Compound; Case; Method; Remark; Result
the gas-phase reaction AlH2I → AlH2 + I; -; a collision-limit estimate on ωB97M-V//PBE0-D3(BJ); not checked against measurements; "upper-bound log10 k(p→∞) at 200 °C, with k in s⁻¹ -22.3; upper-bound log10 k(p→∞) at 300 °C, with k in s⁻¹ -15.6; upper-bound log10 k(p→∞) at 400 °C, with k in s⁻¹ -10.9"
gas-phase reaction ZnHI → ZnH + I; -; a collision-limit estimate on ωB97M-V//PBE0-D3(BJ); not checked against measurements; "upper-bound log10 k(p→∞) at 200 °C, with k in s⁻¹ -19.8; upper-bound log10 k(p→∞) at 300 °C, with k in s⁻¹ -13.6; upper-bound log10 k(p→∞) at 400 °C, with k in s⁻¹ -9.2"
the gas-phase reaction RhCp(C2H4)(CO) → RhCp(CO) + C2H4; -; a collision-limit estimate on r2SCAN-D4//PBE0-D3(BJ); "not checked against measurements; the program warned about an electronic state; a ground state's spin is unsure"; "upper-bound log10 k(p→∞) at 200 °C, with k in s⁻¹ -4.5; upper-bound log10 k(p→∞) at 300 °C, with k in s⁻¹ -0.5; upper-bound log10 k(p→∞) at 400 °C, with k in s⁻¹ 2.3"
gas-phase reaction InCl(NMe2)2 → In(NMe2)2 + Cl; -; a collision-limit estimate on ωB97M(2)//PBE0-D3(BJ); "not checked against measurements; a structure keeps a stray imaginary mode"; "upper-bound log10 k(p→∞) at 200 °C, with k in s⁻¹ -26.8; upper-bound log10 k(p→∞) at 300 °C, with k in s⁻¹ -19.1; upper-bound log10 k(p→∞) at 400 °C, with k in s⁻¹ -13.7"
gas-phase reaction Hf(NMe2)3(OH) → Hf(NMe2)3 + OH; -; a collision-limit estimate on CCSD(T)//PBE0-D3(BJ); not checked against measurements; "upper-bound log10 k(p→∞) at 200 °C, with k in s⁻¹ -44.6; upper-bound log10 k(p→∞) at 300 °C, with k in s⁻¹ -33.9; upper-bound log10 k(p→∞) at 400 °C, with k in s⁻¹ -26.4"
gas-phase reaction BCl3(thf) → BCl3 + THF; thf: tetrahydrofuran; a collision-limit estimate on PBE0-D3(BJ); not checked against measurements; "upper-bound log10 k(p→∞) at 200 °C, with k in s⁻¹ 11.2; upper-bound log10 k(p→∞) at 300 °C, with k in s⁻¹ 12.4"
the gas-phase reaction BiH2(CF3) → BiH2 + CF3; -; a collision-limit estimate on ωB97M(2)//PBE0-D3(BJ); not checked against measurements; "upper-bound log10 k(p→∞) at 200 °C, with k in s⁻¹ -4.8; upper-bound log10 k(p→∞) at 300 °C, with k in s⁻¹ -0.9; upper-bound log10 k(p→∞) at 400 °C, with k in s⁻¹ 1.8"
the gas-phase reaction Hf(OMe)4(OMe2) → Hf(OMe)4 + Me2O; -; a collision-limit estimate on ωB97M(2)//PBE0-D3(BJ); not checked against measurements; "upper-bound log10 k(p→∞) at 200 °C, with k in s⁻¹ 11.9; upper-bound log10 k(p→∞) at 300 °C, with k in s⁻¹ 12.8"